Relaxed structures from a DFT study of N on O's site near the interface of amorphous Al2O3 on amorphous In3GaZn2O8

They can include metastable forms and reference structures, such as a clean host or a free molecule. Learned potentials proposed many of the starting structures, and made any amorphous part.

A periodic cell (Al52Ga10In30NO157Zn20, charge +2, net moment 1 μB), relaxed in HSE06:
270
Lattice="11 0 0 0 11 0 0 0 26.1985" pbc="T T T"
O 0.3 9.988 0.235
O 7.571 9.381 0.275
In 8.229 3.372 0.396
Zn 6.845 0.156 0.636
In 2.609 3.79 0.583
Zn 3.53 0.372 0.681
O 5.562 7.166 0.653
O 9.187 5.066 0.903
Ga 5.786 5.272 1.037
In 0.025 5.974 1.036
In 9.424 8.998 1.036
In 3.483 7.416 1.102
O 6.006 3.111 1.175
O 1.318 7.636 1.15
O 3.908 5.21 1.388
Zn 0.03 2.539 1.626
O 3.259 9.703 1.668
O 3.26 2.112 1.816
O 9.174 2.216 1.851
Zn 1.357 9.572 1.958
O 0.937 4.224 2.225
O 5.95 0.089 2.347
O 9.724 7.304 2.346
O 0.885 0.85 2.546
Zn 8.575 5.556 2.66
O 6.654 5.682 2.709
O 9.021 10.296 2.693
In 5.301 2.045 2.816
O 3.818 7.27 3.171
Ga 2.385 1.59 3.395
Zn 4.087 5.262 3.395
In 4.352 9.529 3.413
Ga 10.475 0.089 3.479
Zn 8.822 2.609 3.68
O 0.364 9.416 3.733
Ga 10.229 7.853 4.041
In 7.348 10.608 3.972
O 3.804 0.606 4.081
O 7.07 1.793 4.141
O 4.776 3.607 4.142
O 9.432 4.45 4.051
O 6.171 8.929 4.08
In 0.635 4.548 4.302
In 6.628 6.942 4.466
O 10.002 1.309 4.726
Zn 2.521 7.192 4.737
O 1.772 2.65 4.76
O 2.645 5.247 4.796
O 0.497 6.761 4.773
O 8.624 7.736 4.936
O 3.253 9.036 5.126
Zn 1.393 9.516 5.515
In 6.254 3.064 5.579
O 7.019 5.044 5.607
O 7.842 10.485 6.043
Zn 3.744 0.437 6.079
O 5.3 6.873 6.065
In 3.179 3.869 6.163
In 8.978 4.707 6.191
O 0.019 4.347 6.326
Zn 1.119 1.742 6.367
O 4.548 2.255 6.524
In 9.141 0.975 6.607
O 10.736 9.385 6.576
O 8.069 2.812 6.712
O 1.923 10.98 6.652
Zn 0.264 6.192 6.92
O 2.392 7.619 6.925
In 8.832 8.555 6.926
In 4.398 8.417 6.951
Zn 5.976 5.559 7.294
O 9.361 6.486 7.398
O 4.687 10.405 7.462
O 10.87 1.132 7.741
O 2.088 2.894 7.715
O 4.268 4.655 7.932
N 1.672 7.025 7.866
O 7.09 8.668 8.024
Ga 0.495 10.295 8.053
In 6.576 10.763 8.235
O 8.341 0.75 8.566
In 4.012 2.475 8.639
O 7.014 4.907 8.751
In 7.768 2.899 8.917
O 5.965 1.784 8.989
O 4.413 7.99 9.044
In 0.408 2.963 9.105
O 9.594 3.931 9.109
Zn 8.772 5.722 9.147
O 9.92 9.514 9.087
O 1.663 9.724 9.445
Zn 1.809 7.658 9.716
In 3.844 9.966 9.672
O 3.3 0.934 9.801
In 4.287 5.384 9.902
In 6.452 8.018 9.901
O 5.977 10.067 10.242
In 9.286 0.248 10.37
O 10.968 1.375 10.442
O 1.692 3.96 10.401
O 8.385 7.186 10.44
Ga 9.923 8.273 10.472
O 4.415 3.379 10.612
Zn 1.63 0.479 10.658
O 0.227 7.057 10.745
Zn 5.865 1.939 10.974
O 7.961 1.921 10.953
O 2.883 6.542 10.954
O 5.729 6.397 11.051
Ga 2.842 3.062 11.605
O 9.645 9.639 11.729
O 3.548 9.48 11.849
In 1.163 5.482 11.89
Zn 7.777 6.452 12.229
O 2.136 1.504 12.275
In 4.325 7.421 12.263
Zn 5.481 10.273 12.296
In 8.98 2.898 12.421
O 10.656 4.025 12.549
O 5.382 1.133 12.604
O 6.089 8.499 12.709
O 2.839 4.417 12.814
O 7.762 4.625 12.769
O 10.052 1.342 13.415
Ga 9.848 8.997 13.441
Ga 0.888 1.488 13.609
O 8.57 7.636 13.589
In 2.441 9.427 13.639
O 0.56 8.429 13.816
O 0.751 5.756 14.017
O 3.338 7.531 14.001
Ga 5.912 1.7 14.25
O 5.473 3.592 14.287
Al 7.141 4.155 14.331
Al 10.948 4.252 14.276
O 7.717 2.404 14.355
Zn 3.717 4.349 14.447
O 1.412 10.989 14.516
In 6.994 8.641 14.593
O 6.377 10.643 14.716
O 0.986 2.918 14.757
O 9.37 9.962 14.939
Al 0.67 7.135 15.025
In 9.162 1.068 15.324
O 9.556 4.427 15.357
O 7.195 5.566 15.443
O 3.051 9.373 15.711
Al 3.595 7.628 15.848
O 4.006 5.77 15.902
O 10.125 7.265 15.924
O 5.578 7.681 15.937
O 5.273 1.544 16.036
Al 8.889 5.969 16.023
O 1.885 6.886 16.236
Al 1.823 10.526 16.239
O 3.008 3.53 16.293
Al 6.17 0.066 16.415
Al 9.696 8.966 16.399
Al 5.687 5.869 16.465
Al 1.238 2.648 16.553
O 7.994 8.48 16.626
O 10.412 2.071 16.72
Al 2.365 5.207 16.723
O 7.855 0.401 16.866
O 2.069 1.135 16.854
O 0.283 9.721 16.903
Al 4.53 2.865 16.974
O 0.678 4.348 17.037
Al 9.768 3.672 17.256
O 5.674 4.198 17.277
O 5.469 9.825 17.423
Al 6.484 8.263 17.516
O 8.845 5.239 17.649
O 8.017 2.926 17.758
O 3.819 7.744 17.869
O 6.552 6.432 17.991
Al 7.225 4.47 18.125
O 2.568 10.262 18.209
Al 4.045 9.394 18.35
Al 7.89 1.303 18.376
O 4.155 2.047 18.468
O 2.534 5.313 18.469
Al 0.809 9.627 18.633
Al 2.517 1.131 18.689
O 1.407 2.58 18.743
Al 1.061 4.388 19.048
Al 2.661 6.974 18.957
O 10.188 3.529 19.104
O 6.427 0.654 19.155
O 1.29 8.029 19.173
O 10.095 9.109 19.198
O 6.77 8.557 19.269
O 9.288 0.928 19.377
O 0.022 5.788 19.443
O 0.74 0.212 19.504
Al 10.848 1.881 19.462
Al 7.168 6.83 19.712
O 7.43 4.765 19.877
Al 9.394 5.068 19.864
Al 10.616 7.465 19.895
Al 5.018 1.577 19.961
O 8.881 6.837 20.026
O 4.482 9.386 20.143
Al 9.431 10.368 20.214
Al 6.329 10.025 20.28
O 3.291 0.903 20.399
O 3.383 6.808 20.555
O 1.81 4.31 20.867
O 5.891 6.427 20.902
O 5.846 2.87 20.956
O 7.93 10.226 21.044
O 0.409 1.895 21.208
Al 6.095 4.667 21.309
Al 4.777 7.797 21.294
Al 0.904 0.183 21.381
O 5.521 0.399 21.378
O 2.037 9.829 21.543
Al 3.739 10.508 21.455
O 9.768 4.644 21.563
Al 2.896 5.499 21.623
O 0.094 7.449 21.615
O 10.373 10.382 21.683
Al 1.344 3.075 22.021
O 6.103 8.832 21.983
O 4.314 4.595 22.222
Al 6.46 1.719 22.253
Al 0.049 5.73 22.449
Al 1.657 8.135 22.364
O 8.126 2.262 22.634
O 3.568 8.239 22.6
Al 7.528 9.573 22.626
O 7.136 4.824 22.828
O 1.812 6.277 22.776
Al 8.783 4.065 22.919
O 2.709 2.393 22.988
O 0.547 3.978 23.252
O 3.912 10.898 23.271
O 0.915 0.407 23.404
O 8.945 8.876 23.448
Al 10.427 9.988 23.378
Al 4.102 3.369 23.477
O 7.014 0.065 23.564
O 5.55 2.36 23.669
O 9.779 5.84 23.726
Al 2.555 0.825 23.827
O 0.712 8.8 23.856
Al 8.467 1.431 24.189
Al 6.515 5.71 24.24
O 4.989 6.441 24.166
Al 4.108 7.898 24.215
Al 9.21 7.338 24.346
Al 5.362 10.793 24.277
O 9.762 0.257 24.558
O 9.273 3.295 24.555
O 7.535 7.062 24.841
O 5.353 9.1 24.819
Al 0.011 3.713 24.87
Al 0.435 0.556 25.35
O 3.987 3.369 25.264
O 2.789 8.021 25.368
O 2.243 0.586 25.506
O 7.425 1.718 25.623
Al 5.65 2.58 25.572
O 6.543 4.545 25.587
Al 1.011 8.39 25.59
O 5.131 0.742 25.779
O 1.034 4.814 25.814
O 10.263 7.654 25.759
Al 6.509 8.163 25.789
O 0.311 2.257 25.887

A periodic cell (Al52Ga10In30NO157Zn20, charge +1), relaxed in HSE06:
270
Lattice="11 0 0 0 11 0 0 0 26.1985" pbc="T T T"
O 0.269 10.02 0.236
O 7.534 9.452 0.268
In 8.227 3.424 0.401
O 5.549 7.184 0.636
Zn 6.824 0.23 0.662
Zn 3.561 0.381 0.735
In 2.589 3.837 0.655
O 9.118 5.135 0.948
Ga 5.769 5.303 1.053
In 10.971 6.009 1.062
In 3.459 7.445 1.073
In 9.373 9.067 1.06
O 5.989 3.205 1.174
O 1.278 7.662 1.15
O 3.906 5.239 1.447
Zn 0.042 2.508 1.632
O 3.241 9.714 1.711
O 9.179 2.259 1.831
O 3.263 2.113 1.893
Zn 1.33 9.641 1.962
O 0.922 4.21 2.197
O 5.882 0.241 2.331
O 9.593 7.369 2.335
O 0.848 0.807 2.563
Zn 8.5 5.58 2.718
O 8.934 10.354 2.737
In 5.289 2.195 2.839
O 6.572 5.714 2.782
O 3.786 7.326 3.111
Ga 2.369 1.489 3.435
Ga 10.406 0.103 3.54
Zn 4.242 5.379 3.508
In 4.257 9.435 3.534
Zn 8.853 2.684 3.673
O 0.289 9.421 3.729
O 7.067 2.001 4.037
Ga 10.156 7.861 4.018
O 6.188 8.966 3.988
In 7.202 10.772 3.963
O 9.461 4.508 4.075
O 3.698 0.438 4.172
O 4.79 3.653 4.293
In 0.667 4.546 4.286
O 0.478 6.729 4.523
Zn 2.366 7.153 4.473
In 6.683 7.033 4.59
O 9.963 1.38 4.733
O 1.768 2.622 4.74
O 2.646 5.251 4.775
O 8.679 7.697 5.098
O 3.043 8.83 5.207
Zn 1.221 9.514 5.514
In 6.346 3.02 5.704
O 7.102 5.107 5.743
O 5.089 6.786 5.847
O 7.283 0.024 6.027
In 3.288 3.762 6.029
Zn 3.723 0.28 6.187
In 9.083 4.757 6.236
O 0.13 4.402 6.346
Zn 1.084 1.778 6.398
O 10.25 9.98 6.391
O 4.608 2.048 6.497
In 9.153 0.828 6.621
O 1.845 10.981 6.623
O 8.19 2.834 6.759
In 3.921 7.997 7.024
In 9.168 8.384 7.149
Zn 0.668 6.038 7.155
O 0.932 8.402 7.2
Zn 5.925 5.666 7.302
O 9.648 6.379 7.586
O 4.472 10.031 7.598
O 2.12 2.912 7.652
N 1.906 7.42 7.706
O 4.363 4.492 7.785
O 10.895 1.173 7.856
O 7.337 8.709 7.992
Ga 0.579 10.233 8
In 6.495 10.672 8.011
O 8.302 0.623 8.561
In 4.036 2.514 8.582
O 5.009 7.105 8.655
In 7.764 2.787 8.9
O 6.959 4.822 8.869
O 5.928 1.636 8.963
In 0.428 2.869 9.13
O 10.062 9.396 9.06
Zn 8.784 5.576 9.233
O 9.587 3.816 9.264
O 1.718 9.804 9.541
Zn 1.906 7.601 9.677
In 3.8 10.186 9.69
In 6.591 7.937 9.774
O 3.188 1.134 9.87
In 4.696 5.353 9.855
O 5.83 9.885 10.14
In 9.288 0.162 10.298
O 1.729 3.883 10.376
O 8.498 7.13 10.426
Ga 10.037 8.191 10.483
O 10.872 1.386 10.598
O 4.541 3.392 10.59
Zn 1.533 0.466 10.737
O 3.088 6.511 10.831
O 0.387 7.03 10.765
O 7.945 1.844 10.95
Zn 5.914 1.947 10.966
O 5.935 6.457 11.218
Ga 2.93 2.981 11.517
O 9.684 9.583 11.69
O 3.531 9.494 11.818
In 1.306 5.424 11.856
Zn 7.754 6.41 12.227
In 4.379 7.446 12.243
Zn 5.452 10.291 12.249
O 2.169 1.479 12.304
In 9.103 2.868 12.278
O 10.734 4.031 12.52
O 5.378 1.132 12.589
O 2.911 4.338 12.762
O 7.863 4.559 12.75
O 6.045 8.602 12.8
O 10.085 1.371 13.442
Ga 9.847 8.97 13.42
Ga 0.919 1.5 13.625
O 8.555 7.626 13.573
In 2.447 9.434 13.623
O 0.566 8.426 13.803
O 0.832 5.738 14.005
O 3.345 7.538 13.97
Al 10.98 4.256 14.246
Ga 5.947 1.671 14.251
O 5.515 3.577 14.262
Al 7.199 4.111 14.3
O 7.733 2.372 14.385
Zn 3.756 4.324 14.416
O 1.42 10.986 14.526
In 7.02 8.693 14.603
O 1.013 2.932 14.767
O 6.425 10.704 14.756
O 9.371 9.957 14.911
Al 0.701 7.124 14.999
In 9.17 1.08 15.321
O 9.598 4.436 15.344
O 7.218 5.544 15.414
O 3.067 9.376 15.705
Al 3.615 7.634 15.82
O 4.028 5.774 15.87
O 10.145 7.266 15.892
O 5.598 7.689 15.932
Al 8.907 5.969 15.99
O 5.287 1.562 16.058
O 1.906 6.897 16.228
Al 1.839 10.531 16.239
O 3.027 3.541 16.294
Al 5.713 5.873 16.433
Al 9.716 8.968 16.37
Al 6.2 0.103 16.453
Al 1.252 2.661 16.556
O 8.015 8.49 16.627
O 10.428 2.084 16.731
Al 2.391 5.218 16.709
O 7.895 0.404 16.9
O 2.076 1.143 16.861
O 0.289 9.73 16.904
Al 4.546 2.881 16.981
O 0.698 4.362 17.048
Al 9.789 3.691 17.248
O 5.686 4.217 17.277
O 5.486 9.838 17.424
Al 6.497 8.271 17.508
O 8.863 5.256 17.628
O 8.031 2.947 17.764
O 3.836 7.756 17.868
O 6.572 6.443 17.977
Al 7.241 4.495 18.114
O 2.578 10.274 18.211
Al 4.057 9.406 18.341
Al 7.911 1.329 18.389
O 4.161 2.071 18.479
O 2.551 5.332 18.461
Al 0.814 9.649 18.636
Al 2.525 1.148 18.693
O 1.422 2.6 18.753
Al 2.67 6.993 18.948
Al 1.073 4.41 19.037
O 10.2 3.554 19.106
O 6.434 0.679 19.153
O 1.297 8.046 19.167
O 10.109 9.138 19.221
O 6.774 8.571 19.267
O 9.299 0.959 19.404
O 0.035 5.81 19.447
O 0.752 0.237 19.507
Al 10.861 1.907 19.465
Al 7.174 6.843 19.703
O 7.439 4.79 19.871
Al 9.406 5.088 19.864
Al 10.624 7.487 19.893
Al 5.024 1.601 19.968
O 8.89 6.856 20.015
O 4.488 9.411 20.141
Al 9.437 10.394 20.228
Al 6.332 10.046 20.274
O 3.294 0.924 20.407
O 3.385 6.833 20.554
O 1.814 4.336 20.87
O 5.891 6.45 20.893
O 5.848 2.898 20.963
O 7.929 10.248 21.046
O 0.418 1.923 21.217
Al 6.096 4.693 21.309
Al 4.778 7.821 21.292
Al 0.911 0.214 21.388
O 5.527 0.427 21.379
O 2.033 9.856 21.547
Al 3.741 10.529 21.463
O 9.771 4.673 21.567
Al 2.893 5.53 21.624
O 0.089 7.481 21.615
O 10.375 10.425 21.698
Al 1.343 3.11 22.031
O 6.1 8.856 21.986
O 4.305 4.625 22.229
Al 6.449 1.754 22.274
Al 1.647 8.17 22.369
Al 0.042 5.768 22.453
O 3.562 8.281 22.592
Al 7.515 9.615 22.632
O 8.115 2.312 22.657
O 7.132 4.872 22.826
O 1.808 6.313 22.775
Al 8.783 4.124 22.937
O 2.697 2.428 23.013
O 0.546 4.023 23.259
O 3.911 10.937 23.275
O 0.924 0.432 23.428
Al 10.417 10.029 23.391
Al 4.079 3.42 23.503
O 8.933 8.923 23.452
O 6.996 0.109 23.567
O 5.53 2.415 23.678
O 9.752 5.887 23.714
Al 2.562 0.859 23.86
O 0.691 8.825 23.862
O 4.965 6.478 24.143
Al 8.47 1.487 24.207
Al 6.495 5.757 24.236
Al 4.089 7.937 24.211
Al 5.352 10.833 24.295
Al 9.188 7.384 24.351
O 9.757 0.305 24.562
O 9.285 3.341 24.571
O 7.509 7.115 24.833
O 5.325 9.138 24.828
Al 0.032 3.738 24.883
O 3.956 3.417 25.294
Al 0.446 0.577 25.357
O 2.759 8.05 25.358
O 2.259 0.586 25.539
O 7.41 1.777 25.627
Al 5.636 2.645 25.576
O 6.528 4.585 25.569
Al 0.973 8.414 25.603
O 5.118 0.799 25.78
O 1.008 4.865 25.834
O 10.221 7.7 25.77
Al 6.491 8.21 25.798
O 0.341 2.28 25.883

A periodic cell (Al52Ga10In30NO157Zn20, charge +1), relaxed in HSE06:
270
Lattice="11 0 0 0 11 0 0 0 26.1985" pbc="T T T"
O 0.26 10.007 0.229
O 7.525 9.439 0.262
In 8.224 3.41 0.387
O 5.542 7.173 0.629
Zn 6.812 0.218 0.653
Zn 3.552 0.369 0.725
In 2.584 3.826 0.651
O 9.109 5.124 0.94
Ga 5.763 5.292 1.043
In 10.963 5.994 1.051
In 3.453 7.434 1.067
O 1.27 7.648 1.142
In 9.366 9.055 1.053
O 5.983 3.196 1.165
O 3.901 5.229 1.442
Zn 0.04 2.49 1.62
O 3.237 9.704 1.708
O 9.176 2.245 1.819
O 3.261 2.098 1.888
Zn 1.325 9.626 1.955
O 0.918 4.193 2.188
O 5.882 0.238 2.328
O 9.587 7.356 2.329
O 0.845 0.79 2.557
Zn 8.489 5.571 2.707
O 8.932 10.339 2.735
In 5.29 2.192 2.834
O 6.562 5.707 2.777
O 3.782 7.316 3.106
Ga 2.369 1.47 3.428
Ga 10.405 0.085 3.536
Zn 4.255 5.373 3.506
In 4.252 9.42 3.536
Zn 8.86 2.67 3.661
O 0.286 9.402 3.728
O 7.073 1.999 4.033
Ga 10.161 7.838 4.011
O 6.19 8.958 3.985
In 7.198 10.768 3.957
O 9.465 4.498 4.059
O 3.691 0.42 4.176
O 4.796 3.643 4.291
In 0.673 4.527 4.28
O 0.482 6.706 4.519
Zn 2.372 7.136 4.481
In 6.681 7.028 4.594
O 9.963 1.364 4.728
O 1.768 2.608 4.73
O 2.648 5.234 4.77
O 8.698 7.64 5.11
O 3.037 8.815 5.209
Zn 1.217 9.5 5.516
In 6.359 2.999 5.711
O 7.091 5.092 5.731
O 5.081 6.78 5.84
O 7.276 0.031 6.018
In 3.303 3.746 6.018
Zn 3.724 0.261 6.195
In 9.077 4.776 6.197
Zn 1.083 1.769 6.387
O 0.119 4.376 6.351
O 10.256 9.966 6.397
O 4.614 2.037 6.491
In 9.156 0.81 6.617
O 1.837 10.971 6.625
O 8.22 2.84 6.779
In 3.927 7.996 7.037
Zn 0.694 5.999 7.164
In 9.209 8.345 7.159
O 0.932 8.384 7.208
Zn 5.925 5.657 7.301
O 2.123 2.902 7.637
O 9.669 6.325 7.615
O 4.456 10.022 7.601
N 1.908 7.4 7.706
O 4.369 4.479 7.78
O 10.897 1.181 7.859
O 7.362 8.653 7.954
Ga 0.601 10.222 8.006
In 6.497 10.618 8.001
O 8.301 0.597 8.544
In 4.039 2.508 8.577
O 5.031 7.071 8.646
O 6.992 4.781 8.839
In 7.739 2.745 8.899
O 5.91 1.599 8.959
In 0.443 2.856 9.125
O 10.088 9.386 9.065
Zn 8.792 5.527 9.25
O 9.559 3.742 9.562
O 1.762 9.803 9.555
Zn 1.928 7.621 9.675
In 6.61 7.926 9.766
In 3.861 10.221 9.77
O 3.169 1.155 9.89
In 4.698 5.339 9.864
O 5.883 9.872 10.055
In 9.25 0.121 10.302
O 1.757 3.877 10.345
O 8.522 7.114 10.409
Ga 10.059 8.171 10.482
O 10.832 1.381 10.601
O 4.56 3.376 10.577
Zn 1.506 0.45 10.735
O 3.117 6.539 10.836
O 0.423 7.034 10.771
O 7.916 1.772 10.948
Zn 5.908 1.881 10.965
O 5.961 6.433 11.206
Ga 2.94 2.944 11.492
O 9.705 9.564 11.688
In 9.281 2.945 11.928
In 1.371 5.441 11.857
O 3.594 9.543 11.887
Zn 7.788 6.37 12.192
In 4.427 7.477 12.231
O 2.135 1.467 12.292
O 10.828 4.084 12.479
O 5.302 1.214 12.639
O 2.945 4.316 12.729
O 7.983 4.519 12.69
O 6.117 8.586 12.746
Zn 5.443 10.34 12.683
O 10.046 1.468 13.377
Ga 9.852 8.948 13.414
Ga 0.879 1.494 13.606
O 8.597 7.574 13.559
In 2.42 9.415 13.62
O 0.566 8.391 13.797
O 3.374 7.533 13.959
O 0.883 5.707 14.054
Ga 5.88 1.904 14.228
O 5.582 3.766 14.216
Al 10.97 4.247 14.221
Al 7.351 4.146 14.279
Zn 3.783 4.433 14.375
O 7.667 2.386 14.49
O 1.365 10.969 14.507
In 7.048 8.587 14.595
O 0.994 2.92 14.75
O 6.315 10.559 14.666
O 9.363 9.954 14.887
Al 0.701 7.108 15.012
In 9.143 1.1 15.251
O 9.552 4.439 15.282
O 7.246 5.599 15.384
O 3.048 9.379 15.687
Al 3.615 7.637 15.82
O 4.021 5.778 15.872
O 10.151 7.269 15.901
O 5.591 7.677 15.924
O 5.22 1.561 15.968
Al 8.919 5.975 15.994
O 1.909 6.909 16.241
Al 1.814 10.531 16.218
Al 6.135 0.074 16.326
O 3.011 3.544 16.272
Al 5.724 5.856 16.4
Al 9.709 8.975 16.36
Al 1.235 2.655 16.528
O 8.016 8.472 16.623
O 10.406 2.07 16.698
Al 2.373 5.211 16.691
O 7.817 0.403 16.81
O 2.066 1.14 16.839
O 0.277 9.73 16.895
Al 4.52 2.876 16.955
O 0.671 4.351 17.031
Al 9.765 3.657 17.25
O 5.69 4.196 17.234
O 5.469 9.847 17.392
Al 6.482 8.271 17.492
O 8.855 5.228 17.612
O 8.019 2.923 17.761
O 3.836 7.76 17.858
O 6.564 6.428 17.958
Al 7.229 4.472 18.102
O 2.567 10.27 18.198
Al 7.881 1.284 18.33
Al 4.052 9.412 18.329
O 4.164 2.051 18.448
O 2.535 5.321 18.444
Al 0.807 9.637 18.624
Al 2.517 1.14 18.673
O 1.407 2.585 18.736
Al 2.665 6.985 18.927
Al 1.06 4.396 19.023
O 10.185 3.532 19.099
O 6.429 0.658 19.154
O 1.289 8.033 19.152
O 6.756 8.563 19.248
O 10.1 9.119 19.204
O 9.283 0.922 19.344
Al 10.843 1.884 19.448
O 0.019 5.793 19.434
O 0.739 0.221 19.499
Al 7.16 6.832 19.682
Al 5.021 1.589 19.949
O 7.425 4.777 19.857
Al 9.392 5.072 19.854
Al 10.613 7.472 19.877
O 8.876 6.842 19.996
O 4.478 9.408 20.13
Al 9.425 10.378 20.208
Al 6.324 10.04 20.261
O 3.29 0.92 20.384
O 3.375 6.822 20.535
O 5.834 2.891 20.947
O 1.804 4.32 20.854
O 5.881 6.441 20.878
O 7.921 10.231 21.034
O 0.401 1.91 21.202
Al 6.085 4.685 21.296
Al 4.766 7.812 21.277
Al 0.896 0.201 21.376
O 5.516 0.42 21.374
Al 3.733 10.529 21.448
O 2.026 9.85 21.537
O 9.757 4.661 21.557
Al 2.881 5.519 21.606
O 0.078 7.471 21.599
O 10.361 10.411 21.683
Al 1.33 3.096 22.015
O 6.088 8.846 21.975
O 4.293 4.615 22.218
Al 6.435 1.751 22.258
Al 0.03 5.757 22.44
Al 1.637 8.158 22.355
O 8.102 2.299 22.646
O 3.55 8.263 22.581
Al 7.505 9.601 22.62
O 7.121 4.861 22.815
O 1.795 6.299 22.758
Al 8.771 4.109 22.927
O 2.686 2.414 23
O 0.536 4.009 23.246
O 3.901 10.925 23.264
O 0.911 0.419 23.417
O 8.922 8.908 23.44
Al 10.405 10.014 23.376
Al 4.066 3.409 23.492
O 6.991 0.094 23.56
O 5.519 2.405 23.667
O 9.744 5.876 23.704
Al 2.55 0.845 23.848
O 0.681 8.812 23.85
O 4.956 6.465 24.139
Al 8.451 1.464 24.193
Al 6.486 5.745 24.225
Al 4.079 7.924 24.201
Al 9.18 7.371 24.342
Al 5.343 10.822 24.284
O 9.746 0.289 24.55
O 9.276 3.329 24.561
O 7.5 7.103 24.824
O 5.316 9.126 24.817
Al 0.024 3.723 24.87
Al 0.435 0.561 25.344
O 3.946 3.405 25.284
O 2.751 8.039 25.351
O 2.249 0.57 25.527
O 7.4 1.765 25.617
Al 5.628 2.635 25.566
O 6.52 4.572 25.558
Al 0.964 8.402 25.593
O 5.109 0.787 25.769
O 1 4.848 25.824
O 10.212 7.687 25.762
Al 6.482 8.198 25.788
O 0.33 2.264 25.87
